## monoclinic Na3Co(CO3)(PO4) (sodium cobalt carbonophosphate) [P2_1]
r²SCAN+U results
averaged Na self-IFC: 55 N/m
averaged Co self-IFC: 171 N/m
averaged C self-IFC: 902 N/m
averaged P self-IFC: 1010 N/m
averaged O self-IFC: 353 N/m

## tetragonal Tb2O(SeO3)2 [P4_2/ncm]
r²SCAN results
averaged Tb self-IFC: 216 N/m
averaged Se self-IFC: 549 N/m
averaged O self-IFC: 218 N/m

## Sr6GeO8 [Fm-3m]
r²SCAN results
averaged Sr self-IFC: 130 N/m
averaged Ge self-IFC: 258 N/m
averaged O self-IFC: 121 N/m

## tetragonal AgCd2AlS4 [I-42m]
r²SCAN results
averaged Ag self-IFC: 41 N/m
averaged Cd self-IFC: 95 N/m
averaged Al self-IFC: 201 N/m
averaged S self-IFC: 140 N/m

## 3R-tungsten diselenide
r²SCAN+rVV10 results
averaged W self-IFC: 374 N/m
averaged Se self-IFC: 206 N/m

## monoclinic Fe2O2(TeO3) [P2_1/c]
r²SCAN+U results
averaged Fe self-IFC: 238 N/m
averaged Te self-IFC: 435 N/m
averaged O self-IFC: 202 N/m

## trigonal Ba2H2Se [P-3m1]
r²SCAN+rVV10 results
averaged Ba self-IFC: 72 N/m
averaged H self-IFC: 28 N/m
averaged Se self-IFC: 65 N/m

## D022 VPt3 [I4/mmm]
r²SCAN results
averaged V self-IFC: 120 N/m
averaged Pt self-IFC: 189 N/m